Calculated properties

When CdTe (cadmium(II) telluride) (F4̄3m) (compressive loading in the [100] direction, uniaxial stress state) is calculated with r²SCAN (remark: past the first instability in r2SCAN), the d(Cd–Te) of the most stretched bond at compressive strain ε_c = 30% is 2.854 Å.